BEEF-vdW against the same mixture relaxed again gives BiSc6S4 (space group Cmcm) (compare: mixture) a ΔE vs. competing-phase mixture (BEEF-vdW) of 17 meV per atom.